- Na and Al co-doped wurtzite ZnO (16.7% and 16.7% of cation sites, respectively), σ = 0, monodomain, single SQS configuration, Zn32Na8Al8O48: DFT-LDA (remark: the same calculation in r2SCAN+rVV10 missed its lab check) d33 14.5 pm/V, d31 -6.7 pm/V, d15 -12.4 pm/V, d33,f with in-plane substrate clamping, along c 7.15 pm/V
- w-Al0.67Sc0.33N:Gd with Gd at 8.33% of cation sites, σ = 0, monodomain, single SQS configuration, Al28Sc16Gd4N48: DFT-LDA (remark: the same calculation in r2SCAN+rVV10 missed its lab check) d33 34.7 pm/V, d31 -13.0 pm/V, d15 -3.4 pm/V, d33,f with in-plane substrate clamping, along c 15.18 pm/V
- Ca and Hf co-doped wurtzite AlN (12.5% and 12.5% of cation sites, respectively), σ = 0, monodomain, single SQS configuration, Al36Ca6Hf6N48: DFT (PBEsol) (remark: the same calculation in r2SCAN+rVV10 missed its lab check) d33 15.3 pm/V, d31 -5.9 pm/V, d15 -3.5 pm/V, d33,f with in-plane substrate clamping, along c 9.20 pm/V
- Pca2₁ Hf0.25Zr0.75O2 with 12.5% Y on cation sites, compensated by vacancies on 3.12% of O sites, at zero stress, single quasirandom Zr21Hf7Y4O62 supercell without domain walls, tensor axes: 1 long axis, 3 along P (P = 0 in fluorite): r²SCAN+rVV10 (remark: not checked against measurements; a more distorted form of the stress-free polar phase is lower) d33 -2.1 pm/V, d31 2.5 pm/V, d32 -3.1 pm/V, d15 4.0 pm/V, d24 12.8 pm/V, d33,f with in-plane substrate clamping, along c -2.43 pm/V
- w-Ga0.75Sc0.25N:Gd with Gd at 2.08% of cation sites, σ = 0, monodomain, single SQS configuration, Ga35Sc12GdN48: HSE06 hybrid DFT (remark: the same calculation in r2SCAN+rVV10 missed its lab check) d33 8.9 pm/V, d31 -3.6 pm/V, d15 -3.3 pm/V, d33,f with in-plane substrate clamping, along c 5.76 pm/V
- polar orthorhombic (Pca2_1) ZrO2, Sn on 3.12% of cation sites, uncompensated O vacancies on 3.12% of O sites, at zero stress, single quasirandom Zr31SnO62 supercell without domain walls, tensor axes: 1 long axis, 3 along P (P = 0 in fluorite): HSE06 hybrid DFT (remark: not checked against measurements) d33 -1.9 pm/V, d31 -5.0 pm/V, d32 -3.4 pm/V, d15 -6.0 pm/V, d24 7.7 pm/V, d33,f with in-plane substrate clamping, along c -4.27 pm/V
- wurtzite AlN with Mg on 12.5% of the cation sites and Hf on 12.5% of the cation sites, with the dopants filling adjacent basal planes in turn, stress-free, Al36Mg6Hf6N48 cell, single domain: r²SCAN+rVV10 (remark: this method missed its lab check) d33 5.8 pm/V, d31 -2.4 pm/V, d15 -5.3 pm/V, d33,f with in-plane substrate clamping, along c 4.10 pm/V
- Zn and Ti co-doped wurtzite Al0.67Sc0.33N (2.08% and 2.08% of cation sites, respectively), σ = 0, monodomain, single SQS configuration, Al30Sc16TiZnN48: r2SCAN meta-GGA (remark: the same calculation in r2SCAN+rVV10 missed its lab check) d33 22.7 pm/V, d31 -8.0 pm/V, d15 -2.2 pm/V, d33,f with in-plane substrate clamping, along c 12.40 pm/V